hafnium zirconate (HfZrO$_{4}$) in #7, substitutional yttrium impurity at the zirconium site next to hydrogen in an interstitial position, polar o-phase, (001) planes stacked Hf/Zr/Hf/Zr, q = +1, spin state S = 1/2, local symmetry ~C1 | PBEsol on HSE06 geometries (remark: a lower, rearranged state exists) | integrated spin density summed over all H sites: 0.00 electrons | integrated spin density summed over all Hf sites: -0.02 electrons | integrated spin density summed over all O sites: 1.03 electrons | integrated spin density summed over all Y sites: 0.00 electrons | integrated spin density summed over all Zr sites: -0.01 electrons